MS2 gives AlNb₂ZrC₂ (space group P6₃/mmc) (remark: doubtful: it includes the strain energy of another functional's geometry) a heat of formation of -0.70 eV/atom.